Within DFT (r2SCAN), NiIr2InB (P4/mmm) is found to have an interband part of Im ε(ω) at a photon energy of 0.5 eV of 44, an interband part of Im ε(ω) at a photon energy of 0.75 eV of 41, an interband part of Im ε(ω) at a photon energy of 1 eV of 34, an interband part of Im ε(ω) at a photon energy of 1.25 eV of 31, an interband part of Im ε(ω) at a photon energy of 1.5 eV of 24 and an interband part of Im ε(ω) at a photon energy of 2 eV of 18.
Within DFT (r2SCAN), YNi4Au (F-43m) is found to have an interband part of Im ε(ω) at a photon energy of 3 eV of 8.4 and an interband part of Im ε(ω) at a photon energy of 5 eV of 6.1.
CaNi₂Si (P6₃/mmc) was studied in DFT (r2SCAN), where its interband part of Im ε(ω) at a photon energy of 3 eV equals 7.2 and its interband part of Im ε(ω) at a photon energy of 5 eV equals 5.2.
Pd3PtCu4 (P4/mmm) was studied in DFT (r2SCAN), where its interband part of Im ε(ω) at a photon energy of 0.5 eV equals 36, its interband part of Im ε(ω) at a photon energy of 0.75 eV equals 33, its interband part of Im ε(ω) at a photon energy of 1 eV equals 31, its interband part of Im ε(ω) at a photon energy of 1.25 eV equals 26, its interband part of Im ε(ω) at a photon energy of 1.5 eV equals 21 and its interband part of Im ε(ω) at a photon energy of 2 eV equals 15.
Within DFT (r2SCAN), MgIrSn (F-43m) is found to have an interband part of Im ε(ω) at a photon energy of 0.5 eV of 9.8, an interband part of Im ε(ω) at a photon energy of 0.75 eV of 14, an interband part of Im ε(ω) at a photon energy of 1 eV of 28, an interband part of Im ε(ω) at a photon energy of 1.25 eV of 36, an interband part of Im ε(ω) at a photon energy of 1.5 eV of 16 and an interband part of Im ε(ω) at a photon energy of 2 eV of 12.
Within DFT (r2SCAN), CaTa₂Rh₃ (P4/mmm) is found to have an interband part of Im ε(ω) at a photon energy of 0.5 eV of 65, an interband part of Im ε(ω) at a photon energy of 0.75 eV of 45, an interband part of Im ε(ω) at a photon energy of 1 eV of 40, an interband part of Im ε(ω) at a photon energy of 1.25 eV of 25, an interband part of Im ε(ω) at a photon energy of 1.5 eV of 18 and an interband part of Im ε(ω) at a photon energy of 2 eV of 16.
Nb₄RhC₂ (Cmcm) was studied in DFT (r2SCAN), where its interband part of Im ε(ω) at a photon energy of 3 eV equals 17 and its interband part of Im ε(ω) at a photon energy of 5 eV equals 12.
Rb₄TlBr₆ (P4/mnc) was studied in r²SCAN+rVV10, where its interband part of Im ε(ω) at a photon energy of 3 eV equals 0.52 and its interband part of Im ε(ω) at a photon energy of 5 eV equals 0.11.
LaZn₄Ge₃ (P4/mmm) was studied in DFT (r2SCAN), where its interband part of Im ε(ω) at a photon energy of 0.5 eV equals 26, its interband part of Im ε(ω) at a photon energy of 0.75 eV equals 31, its interband part of Im ε(ω) at a photon energy of 1 eV equals 65, its interband part of Im ε(ω) at a photon energy of 1.25 eV equals 49, its interband part of Im ε(ω) at a photon energy of 1.5 eV equals 32 and its interband part of Im ε(ω) at a photon energy of 2 eV equals 22.
CoPt₂ (Immm) was studied in DFT (r2SCAN), where its interband part of Im ε(ω) at a photon energy of 0.5 eV equals 75, its interband part of Im ε(ω) at a photon energy of 0.75 eV equals 68, its interband part of Im ε(ω) at a photon energy of 1 eV equals 51, its interband part of Im ε(ω) at a photon energy of 1.25 eV equals 44, its interband part of Im ε(ω) at a photon energy of 1.5 eV equals 41 and its interband part of Im ε(ω) at a photon energy of 2 eV equals 26.
HfNbMo (I4mm) was studied in DFT (r2SCAN), where its interband part of Im ε(ω) at a photon energy of 0.5 eV equals 99, its interband part of Im ε(ω) at a photon energy of 0.75 eV equals 56, its interband part of Im ε(ω) at a photon energy of 1 eV equals 32, its interband part of Im ε(ω) at a photon energy of 1.25 eV equals 20, its interband part of Im ε(ω) at a photon energy of 1.5 eV equals 17 and its interband part of Im ε(ω) at a photon energy of 2 eV equals 29.
Pd₇Ge₂Sb (I4/mmm) was studied in DFT (r2SCAN), where its interband part of Im ε(ω) at a photon energy of 0.5 eV equals 45, its interband part of Im ε(ω) at a photon energy of 0.75 eV equals 40, its interband part of Im ε(ω) at a photon energy of 1 eV equals 33, its interband part of Im ε(ω) at a photon energy of 1.25 eV equals 25, its interband part of Im ε(ω) at a photon energy of 1.5 eV equals 20 and its interband part of Im ε(ω) at a photon energy of 2 eV equals 19.
Within r²SCAN+rVV10, Au2InSnBi (C2/m) is found to have an interband part of Im ε(ω) at a photon energy of 3 eV of 11 and an interband part of Im ε(ω) at a photon energy of 5 eV of 4.2.
Within DFT (r2SCAN), HfCoIr (Imma) is found to have an interband part of Im ε(ω) at a photon energy of 3 eV of 17 and an interband part of Im ε(ω) at a photon energy of 5 eV of 10.
PdSeS (P3m1) was studied in r²SCAN+rVV10, where its interband part of Im ε(ω) at a photon energy of 0.5 eV equals 25, its interband part of Im ε(ω) at a photon energy of 0.75 eV equals 42, its interband part of Im ε(ω) at a photon energy of 1 eV equals 63, its interband part of Im ε(ω) at a photon energy of 1.25 eV equals 41, its interband part of Im ε(ω) at a photon energy of 1.5 eV equals 32 and its interband part of Im ε(ω) at a photon energy of 2 eV equals 29.
Sr2Ag3InAl4 (P-4m2) was studied in DFT (r2SCAN), where its interband part of Im ε(ω) at a photon energy of 0.5 eV equals 90, its interband part of Im ε(ω) at a photon energy of 0.75 eV equals 39, its interband part of Im ε(ω) at a photon energy of 1 eV equals 21, its interband part of Im ε(ω) at a photon energy of 1.25 eV equals 18, its interband part of Im ε(ω) at a photon energy of 1.5 eV equals 18 and its interband part of Im ε(ω) at a photon energy of 2 eV equals 17.
Within DFT (r2SCAN), Cu2Au2Ga (C2/c) is found to have an interband part of Im ε(ω) at a photon energy of 3 eV of 8.4 and an interband part of Im ε(ω) at a photon energy of 5 eV of 5.4.
Y₂PdCuAl₄ (Amm2) was studied in DFT (r2SCAN), where its interband part of Im ε(ω) at a photon energy of 3 eV equals 12 and its interband part of Im ε(ω) at a photon energy of 5 eV equals 8.5.
Sr₂Ir₂In (C2/c) was studied in DFT (r2SCAN), where its interband part of Im ε(ω) at a photon energy of 3 eV equals 11 and its interband part of Im ε(ω) at a photon energy of 5 eV equals 4.4.
CsGa₂Bi₂ (I4/mmm) was studied in r²SCAN+rVV10, where its interband part of Im ε(ω) at a photon energy of 0.5 eV equals 0.46, its interband part of Im ε(ω) at a photon energy of 0.75 eV equals 0.85, its interband part of Im ε(ω) at a photon energy of 1 eV equals 1.6, its interband part of Im ε(ω) at a photon energy of 1.25 eV equals 2.6, its interband part of Im ε(ω) at a photon energy of 1.5 eV equals 8.7 and its interband part of Im ε(ω) at a photon energy of 2 eV equals 13.
Within DFT (r2SCAN), Zr₂V₃W (R3̄m) is found to have an interband part of Im ε(ω) at a photon energy of 0.5 eV of 93, an interband part of Im ε(ω) at a photon energy of 0.75 eV of 60, an interband part of Im ε(ω) at a photon energy of 1 eV of 38, an interband part of Im ε(ω) at a photon energy of 1.25 eV of 34, an interband part of Im ε(ω) at a photon energy of 1.5 eV of 33 and an interband part of Im ε(ω) at a photon energy of 2 eV of 35.
Within DFT (r2SCAN), CoNi₅ (Cmmm) is found to have an interband part of Im ε(ω) at a photon energy of 0.5 eV of 68, an interband part of Im ε(ω) at a photon energy of 0.75 eV of 45, an interband part of Im ε(ω) at a photon energy of 1 eV of 31, an interband part of Im ε(ω) at a photon energy of 1.25 eV of 29, an interband part of Im ε(ω) at a photon energy of 1.5 eV of 28 and an interband part of Im ε(ω) at a photon energy of 2 eV of 23.
Within DFT (r2SCAN), V₂CrMn₃ (P4/mmm) is found to have an interband part of Im ε(ω) at a photon energy of 0.5 eV of 35, an interband part of Im ε(ω) at a photon energy of 0.75 eV of 15, an interband part of Im ε(ω) at a photon energy of 1 eV of 10, an interband part of Im ε(ω) at a photon energy of 1.25 eV of 17, an interband part of Im ε(ω) at a photon energy of 1.5 eV of 20 and an interband part of Im ε(ω) at a photon energy of 2 eV of 20.
Within DFT (r2SCAN), Ti₂CuAu (P4mm) is found to have an interband part of Im ε(ω) at a photon energy of 3 eV of 15 and an interband part of Im ε(ω) at a photon energy of 5 eV of 10.